Calculated properties

We ran binary-encounter-Bethe (BEB) theory on G0W0 levels//ωB97X-D3(BJ) on gaseous InCl(OMe) (name: chloro(methoxo)indium) (remark: not checked against measurements) and found that its total electron-impact ionization cross section at 10 eV is 0.105 Å², its total electron-impact ionization cross section at 12 eV is 0.653 Å², its total electron-impact ionization cross section at 15 eV is 2.22 Å², its total electron-impact ionization cross section at 20 eV is 4.98 Å², its total electron-impact ionization cross section at 30 eV is 8.71 Å² and its total electron-impact ionization cross section at 50 eV is 12.0 Å².
When the P-P pair (P_Si–P_Si) in beta-trisilicon tetranitride in P6_3/m, #176 (N↑ − N↓ equivalent to 0 μB at q = 0 and 1 μB at q = -1) is calculated with DFT-HSE06 (remark: it has rearranged away from the named sites; one charge is never the lowest (negative U)), the transition level above valence band (0/-1) is 4.86 eV and the transition level below conduction band (0/-1) is 0.91 eV.